Calculated properties

r²SCAN+rVV10 predicts that Ba<sub>3</sub>Na<sub>3</sub>Sb<sub>2</sub>As (P-62m) has a conduction-band density-of-states effective mass of 0.34 m_0, a conduction-band effective DOS at 300 K of 4.9e+18 per cm³, an energy difference between the first and second conduction bands of 0.35 eV, an effective hole mass of 0.36 m_0, a hole density-of-states effective mass of 0.50 m_0 and a valence band effective density of states N<sub>v</sub> at 300 K of 8.8e+18 per cm³. r²SCAN+rVV10 predicts that ScCuTe<sub>2</sub> (R3m) has a conduction-band density-of-states effective mass of 2.3 m_0, a conduction-band effective DOS at 300 K of 8.7e+19 per cm³, an energy difference between the first and second conduction bands of 1.38 eV, an effective hole mass of 0.31 m_0, a hole density-of-states effective mass of 0.55 m_0 and a valence band effective density of states N<sub>v</sub> at 300 K of 1e+19 per cm³. DFT (r2SCAN) gives Gd2Ru2O7 (Fd-3m) a conduction-band density-of-states effective mass of 1.2 m_0, a conduction-band effective DOS at 300 K of 3.4e+19 per cm³, a CB1–CB2 separation within the CBM spin channel of 0.25 eV, an effective hole mass of 2.3 m_0, a hole density-of-states effective mass of 2.1 m_0 and a valence band effective density of states N<sub>v</sub> at 300 K of 7.5e+19 per cm³. DFT (r2SCAN) gives double perovskite RuLuSr<sub>2</sub>O<sub>6</sub> a conduction-band density-of-states effective mass of 1.9 m_0, a conduction-band effective DOS at 300 K of 6.3e+19 per cm³, a CB1–CB2 separation within the CBM spin channel of 0.38 eV, an effective hole mass of 4.2 m_0, a hole density-of-states effective mass of 5.8 m_0 and a valence band effective density of states N<sub>v</sub> at 300 K of 3.5e+20 per cm³. r²SCAN+rVV10 predicts that Nb<sub>2</sub>F<sub>13</sub> (P-1) has a conduction-band density-of-states effective mass of 22 m_0, a conduction-band effective DOS at 300 K of 2.7e+21 per cm³, a CB1–CB2 separation within the CBM spin channel of 3.38 eV, an exchange splitting between the conduction band minima of the two spin channels of 3.39 eV, a hole density-of-states effective mass of 36 m_0 and a valence band effective density of states N<sub>v</sub> at 300 K of 5.5e+21 per cm³. DFT (r2SCAN) predicts that La<sub>4</sub>NS<sub>3</sub>Cl<sub>3</sub> (P6<sub>3</sub>mc) has a conduction-band density-of-states effective mass of 7.6 m_0, a conduction-band effective DOS at 300 K of 5.3e+20 per cm³, an energy difference between the first and second conduction bands of 0.00 eV, an effective hole mass of 1.2 m_0, a hole density-of-states effective mass of 2.4 m_0 and a valence band effective density of states N<sub>v</sub> at 300 K of 9.5e+19 per cm³. DFT (r2SCAN) gives Na3SmTm2O6 (C2/m) a conduction-band density-of-states effective mass of 0.43 m_0, a conduction-band effective DOS at 300 K of 7e+18 per cm³, an energy difference between the first and second conduction bands of 1.29 eV, an effective hole mass of 3.3 m_0, a hole density-of-states effective mass of 9.3 m_0 and a valence band effective density of states N<sub>v</sub> at 300 K of 7.2e+20 per cm³. DFT (r2SCAN) gives Re<sub>3</sub>Tl<sub>2</sub>S<sub>6</sub> (C2/c) a conduction-band density-of-states effective mass of 2.6 m_0, a conduction-band effective DOS at 300 K of 1.1e+20 per cm³, an energy difference between the first and second conduction bands of 0.04 eV, an effective hole mass of 0.85 m_0, a hole density-of-states effective mass of 0.82 m_0 and a valence band effective density of states N<sub>v</sub> at 300 K of 1.9e+19 per cm³. r²SCAN+rVV10 predicts that MgCd2ZnTe4 (I-4) has a conduction-band density-of-states effective mass of 0.13 m_0, a conduction-band effective DOS at 300 K of 1.2e+18 per cm³, an energy difference between the first and second conduction bands of 1.01 eV, an effective hole mass of 0.66 m_0, a hole density-of-states effective mass of 1.8 m_0 and a valence band effective density of states N<sub>v</sub> at 300 K of 5.9e+19 per cm³. DFT (r2SCAN) predicts that zeta-niobium pentoxide has a conduction-band density-of-states effective mass of 2.9 m_0, a conduction-band effective DOS at 300 K of 1.2e+20 per cm³, an energy difference between the first and second conduction bands of 0.08 eV, an effective hole mass of 3.5 m_0, a hole density-of-states effective mass of 4.6 m_0 and a valence band effective density of states N<sub>v</sub> at 300 K of 2.5e+20 per cm³. r²SCAN+rVV10 gives Sr3CaI8 (R-3m) a conduction-band density-of-states effective mass of 0.65 m_0, a conduction-band effective DOS at 300 K of 1.3e+19 per cm³, an energy difference between the first and second conduction bands of 0.08 eV, an effective hole mass of 0.95 m_0, a hole density-of-states effective mass of 1.1 m_0 and a valence band effective density of states N<sub>v</sub> at 300 K of 2.9e+19 per cm³. r²SCAN+U gives V<sub>2</sub>GaO<sub>6</sub> (P4<sub>2</sub>nm) a conduction-band density-of-states effective mass of 11 m_0, a conduction-band effective DOS at 300 K of 8.5e+20 per cm³, a CB1–CB2 separation within the CBM spin channel of 0.00 eV, an effective hole mass of 20 m_0, a hole density-of-states effective mass of 23 m_0 and a valence band effective density of states N<sub>v</sub> at 300 K of 2.7e+21 per cm³.